Computed values

Task: estimate the DFT (PBEsol) result for AlGa3Zn2O8 in R-3m ((0001)-plane biaxial strain: +1.5%, cell clamped out of plane).
Answer: average electron effective mass 0.25 mₑ

Task: estimate the SCAN result for CdLi6O4 in P42/nmc.
Answer: average electron effective mass 0.57 mₑ

Task: estimate the DFT (PBE) result for Na2H2OS in Pm.
Answer: average electron effective mass 0.40 mₑ

Q: What does DFT-LDA give for Rb3NaH4 in Pmmm (under uniaxial strain of +1% in the [010] direction)?
A: The average electron effective mass is 0.45 mₑ.

Task: estimate the DFT (PBEsol) result for Zn4CdS5 in R3m (+4.5% [0001]/[1-100] shear strain).
Answer: average electron effective mass 0.16 mₑ

Task: estimate the r2SCAN meta-GGA result for SnSi5Ge6 in Pm (under uniaxial strain of +1.6% in the [100] direction) (remark: doubtful: the k-points may have missed a band edge, or a crossing of bands).
Answer: average electron effective mass 0.36 mₑ

Q: What does DFT (PBE) give for zinc-blende gallium phosphide in F-43m (biaxial ε_∥ = -1.2%, (001) plane)?
A: The average electron effective mass is 0.31 mₑ.
As measured, unstrained GaP (zincblende, F-43m) has an electron mass of 0.35 m_e.

Task: estimate the SCAN result for AlBNAs in P-6m2.
Answer: average electron effective mass 0.26 mₑ

Task: estimate the DFT (PBEsol) result for Cs2LiSbI6 in Fm-3m (+1.5% biaxial strain in the (001) plane).
Answer: average electron effective mass 0.34 mₑ

Q: What does PBEsol+U give for SrCaZr2O6 in P4/mmm (on the lattice of SrCaTi2O6)?
A: The average electron effective mass is 0.43 mₑ.

Task: estimate the LDA (VWN) result for GeBiSb3S7 in P3m1.
Answer: average electron effective mass 0.22 mₑ

Q: What does DFT (PBEsol) give for ZrAl2BaO6 in I-42m?
A: The average electron effective mass is 2.02 mₑ.

Q: What does DFT (PBE) give for PtPdF8 in C2 (-0.5% uniaxial strain along [100]) (remark: doubtful: the k-points may have missed a band edge, or a crossing of bands)?
A: The average electron effective mass is 3.76 mₑ.

Task: estimate the PBE+rVV10L result for Pb2SnTiO6 in P4/mmm (remark: doubtful).
Answer: average electron effective mass 0.73 mₑ

Q: What does PBE+D3(BJ) give for TiBi2HgO6 in P4mm?
A: The average electron effective mass is 0.62 mₑ.

Q: What does DFT (PBEsol) give for KRbH4N2 in Pm?
A: The average electron effective mass is 0.40 mₑ.

Q: What does DFT-LDA give for PbGeCl2I2 in R-3m?
A: The average electron effective mass is 0.46 mₑ.

Task: estimate the DFT (PBE) result for AlSc5N6 in C2/m (under uniaxial strain of +0.5% in the [100] direction) (remark: doubtful: the gap is so narrow that the bands may be inverted).
Answer: average electron effective mass 0.26 mₑ

Task: estimate the r2SCAN meta-GGA result for LaScTa2O8 in P2 (remark: doubtful).
Answer: average electron effective mass 2.55 mₑ

Q: What does DFT (PBEsol) give for MgZn2O3 in Cmc21 (-2% uniaxial strain along [010])?
A: The average electron effective mass is 0.23 mₑ.

Q: What does PBE+D3(BJ) give for Ga5AlN6 in Cm (+3% biaxial strain in the (001) plane)?
A: The average electron effective mass is 0.16 mₑ.

Task: estimate the r2SCAN meta-GGA result for Sn2BaCaO6 in P4/mmm (in the CaBaTi2O6 lattice).
Answer: average electron effective mass 0.27 mₑ

Task: estimate the SCAN result for a sheet of BiSbS3.
Answer: average electron effective mass 0.16 mₑ

Task: estimate the r2SCAN meta-GGA result for KGe2Br5 in I4/mcm (in the KSn2Br5 lattice) (remark: doubtful).
Answer: average electron effective mass 0.38 mₑ

Task: estimate the PBE+D3(BJ) result for ZrHfS4 in P2/m ((100)-plane biaxial strain: +2%, cell clamped out of plane) (remark: doubtful).
Answer: average electron effective mass 0.66 mₑ

Q: What does DFT-LDA give for ZnN2H4Se in P21?
A: The average electron effective mass is 0.46 mₑ.

Q: What does DFT (PBEsol) give for Ga3AlN4 in P3m1 (+0.8% uniaxial strain along [0001])?
A: The average electron effective mass is 0.20 mₑ.

Q: What does GLLB-SC give for MoWS4 in P-6m2 (remark: doubtful)?
A: The average electron effective mass is 0.61 mₑ.

Task: estimate the PBEsol+U result for TiGeSi2O8 in P3m1 (at p = 20 GPa).
Answer: average electron effective mass 0.84 mₑ

Q: What does DFT (PBE) give for ZrHfCaBaO6 in Pmmm (in the BaPbHfZrO6 lattice)?
A: The average electron effective mass is 0.51 mₑ.

Task: estimate the r2SCAN meta-GGA result for CdMgGeSiO6 in R3.
Answer: average electron effective mass 0.32 mₑ

Q: What does PBE+D3 give for GeSi2N4 in P21/m (remark: doubtful)?
A: The average electron effective mass is 0.51 mₑ.